First-principles data

PET-OMat-S+D3(BJ) (machine-learned potential) gives Al1 Br1 S1 in C2/m, No. 12 a heat of formation of -1.25 eV atom⁻¹.